{"compound": "monoclinic zirconium dioxide", "space_group": "P21/c", "system": "Sr dopant on a Zr site, total magnetic moment 1 μB for q = -1 and 0 μB for q = -2", "method": "DD-r2SCAN", "remark": "one charge is never the lowest (negative U); such barriers missed their lab check, and real ones can be far lower", "classical capture barrier from the configuration-coordinate curves (electron capture at charge -1) [eV]": 1.05}
{"compound": "rutile SnO2", "space_group": "P42/mnm", "system": "Mn on Sn's site, net spin 4 μB at charge +1 and 3 μB at charge 0", "method": "HSE06", "remark": "the carrier changes its orbital on the way; such barriers missed their lab check, and real ones can be far lower", "classical capture barrier from the configuration-coordinate curves (electron capture at charge +1) [eV]": 0.44}
{"compound": "baddeleyite-type hafnia", "system": "complex formed by a La dopant on a Hf site and a Cu interstitial defect, total magnetic moment 1 μB for q = -1 and 0 μB for q = -2", "method": "HSE06", "remark": "one charge is never the lowest (negative U); such barriers missed their lab check, and real ones can be far lower", "classical capture barrier from the configuration-coordinate curves (electron capture at charge -1) [eV]": 0.00, "Marcus capture barrier (electron capture at charge -1) [eV]": 0.00}
{"compound": "aluminum nitride", "system": "Pt dopant on an Al site, total magnetic moment 2 μB for q = -1 and 1 μB for q = -2", "method": "HISS", "remark": "such barriers missed their lab check, and real ones can be far lower", "classical capture barrier from the configuration-coordinate curves (electron capture at charge -1) [eV]": 2.50, "Marcus capture barrier (electron capture at charge -1) [eV]": 0.81}
{"compound": "gallium arsenide", "system": "complex formed by a Te dopant on an As site and a Ga vacancy, total magnetic moment 1 μB for q = -1 and 0 μB for q = -2", "method": "r2SCAN", "remark": "depends on the cell's size; from an extrapolated curve; such barriers missed their lab check, and real ones can be far lower", "classical capture barrier from the configuration-coordinate curves (hole capture at charge -2) [eV]": 0.37}
{"compound": "silicon", "system": "complex formed by Al on a lattice site and a C interstitial defect, total magnetic moment 0 μB for q = +1 and 1 μB for q = 0, metastable configuration at q = +1", "method": "r2SCAN", "remark": "the same atoms are lower as another defect; one charge would lose its carrier to a band; from an extrapolated curve; such barriers missed their lab check, and real ones can be far lower", "classical capture barrier from the configuration-coordinate curves (electron capture at charge +1) [eV]": 2.06}
{"compound": "zinc oxide", "system": "complex formed by a Cu dopant on a Zn site and a Zn vacancy, total magnetic moment 2 μB for q = -1 and 1 μB for q = -2, metastable configuration at q = -1", "method": "DD-r2SCAN", "remark": "the carrier changes its orbital on the way; such barriers missed their lab check, and real ones can be far lower", "classical capture barrier from the configuration-coordinate curves (electron capture at charge -1) [eV]": 0.25, "Marcus capture barrier (electron capture at charge -1) [eV]": 0.40, "Marcus capture barrier (hole capture at charge -2) [eV]": 0.19}
{"compound": "4H-SiC", "space_group": "P63mc", "system": "vanadium (V, which isn't a vacancy) on Si's site next to a vacancy of Si, on the hexagonal site of Si and the quasi-cubic site of Si, net spin 0 μB at charge +1 and 1 μB at charge 0, in a metastable form at charge +1", "method": "r2SCAN", "remark": "the same atoms are lower as another defect; the spin is unsure; may be a broken-symmetry spin state; one charge would lose its carrier to a band; such barriers missed their lab check, and real ones can be far lower", "classical capture barrier from the configuration-coordinate curves (hole capture at charge 0) [eV]": 0.12, "Marcus capture barrier (hole capture at charge 0) [eV]": 0.11}
{"compound": "alpha-Al2O3", "space_group": "R-3c", "system": "La on Al's site, net spin 1 μB at charge +1 and 0 μB at charge 0", "method": "DD-r2SCAN", "remark": "the carrier changes its orbital on the way; from an extrapolated curve; such barriers missed their lab check, and real ones can be far lower", "classical capture barrier from the configuration-coordinate curves (hole capture at charge 0) [eV]": 0.02}
{"compound": "germanium", "system": "B–vacancy pair, total magnetic moment 1 μB for q = -2 and 0 μB for q = -3", "method": "DD-r2SCAN", "remark": "the pair isn't bound at some charges; less sure for a partly filled level; depends on the cell's size; such barriers missed their lab check, and real ones can be far lower", "classical capture barrier from the configuration-coordinate curves (electron capture at charge -2) [eV]": 0.01, "Marcus capture barrier (electron capture at charge -2) [eV]": 0.02, "Marcus capture barrier (hole capture at charge -3) [eV]": 1.38}
{"compound": "cuprite copper(I) oxide", "system": "Mg dopant on a Cu site, total magnetic moment 0 μB for q = +1 and 1 μB for q = 0", "method": "r2SCAN", "remark": "it has rearranged away from the named sites; depends on the cell's size; such barriers missed their lab check, and real ones can be far lower", "classical capture barrier from the configuration-coordinate curves (electron capture at charge +1) [eV]": 0.19, "Marcus capture barrier (electron capture at charge +1) [eV]": 0.15, "classical capture barrier from the configuration-coordinate curves (hole capture at charge 0) [eV]": 0.66, "Marcus capture barrier (hole capture at charge 0) [eV]": 1.08}
{"compound": "hexagonal lanthana", "system": "Si dopant on a La site, total magnetic moment 1 μB for q = 0 and 0 μB for q = -1, metastable configuration at q = 0", "method": "HISS", "remark": "one charge is never the lowest (negative U); such barriers missed their lab check, and real ones can be far lower", "classical capture barrier from the configuration-coordinate curves (electron capture at charge 0) [eV]": 0.01, "Marcus capture barrier (electron capture at charge 0) [eV]": 0.01}
{"compound": "rutile titanium dioxide", "space_group": "P42/mnm", "system": "Pd dopant on a Ti site, total magnetic moment 1 μB for q = -1 and 2 μB for q = -2", "method": "HSE06", "remark": "a lower electronic state was found; depends on the cell's size; from an extrapolated curve; such barriers missed their lab check, and real ones can be far lower", "classical capture barrier from the configuration-coordinate curves (electron capture at charge -1) [eV]": 0.01}
{"compound": "hexagonal boron nitride", "system": "Si dopant on a B site, total magnetic moment 0 μB for q = +1 and 1 μB for q = 0", "method": "HSE06", "remark": "one vibration describes it poorly; from an extrapolated curve; such barriers missed their lab check, and real ones can be far lower", "classical capture barrier from the configuration-coordinate curves (electron capture at charge +1) [eV]": 0.01, "Marcus capture barrier (electron capture at charge +1) [eV]": 0.00}
{"compound": "HZO", "space_group": "Pc", "system": "complex formed by a W dopant on a Hf site and a H interstitial defect, total magnetic moment 1 μB for q = +2 and 2 μB for q = +1, metastable configuration at q = +1", "method": "HISS", "remark": "the pair isn't bound at some charges; such barriers missed their lab check, and real ones can be far lower", "classical capture barrier from the configuration-coordinate curves (electron capture at charge +2) [eV]": 0.77, "Marcus capture barrier (electron capture at charge +2) [eV]": 0.74}
{"compound": "zincblende SiGe", "space_group": "F-43m", "system": "complex formed by a B dopant on a Ge site and a Ge vacancy, chemically ordered alloy, total spin moment of 1 μ_B in the 0 charge state and 0 μ_B in the -1 charge state", "method": "DD-r2SCAN", "remark": "the same atoms are lower as another defect; the spin is unsure; a lower electronic state was found; from an extrapolated curve; such barriers missed their lab check, and real ones can be far lower", "classical capture barrier from the configuration-coordinate curves (hole capture at charge -1) [eV]": 0.01, "Marcus capture barrier (hole capture at charge -1) [eV]": 0.02}